DFT results

[scalar-relativistic r²SCAN] isolated neutral Na–K atom pair, unrestricted formalism, lowest electronic state obtained (remark: spin-contaminated, so the true ground state's may differ): excess of α over β electrons at an interatomic distance of 0.45 Å = 2
[scalar-relativistic CCSD(T)] isolated neutral Zr–Sb atom pair, unrestricted formalism, lowest electronic state obtained (remark: less sure, as one determinant describes the pair poorly; unlike r2SCAN's): excess of α over β electrons at an interatomic distance of 1.8 Å = 1
[scalar-relativistic LDA] isolated neutral H–Sc atom pair, unrestricted formalism, lowest electronic state obtained (remark: unlike r2SCAN's): excess of α over β electrons at an interatomic distance of 0.3 Å = 0.00, excess of α over β electrons at an interatomic distance of 0.35 Å = 0.00, excess of α over β electrons at an interatomic distance of 1.4 Å = 0.00
[scalar-relativistic Hartree-Fock] isolated neutral Ir–Pb atom pair, unrestricted formalism, lowest electronic state obtained (remark: unlike r2SCAN's): excess of α over β electrons at an interatomic distance of 0.45 Å = 3, excess of α over β electrons at an interatomic distance of 1.1 Å = 3, excess of α over β electrons at an interatomic distance of 1.2 Å = 3, excess of α over β electrons at an interatomic distance of 1.3 Å = 3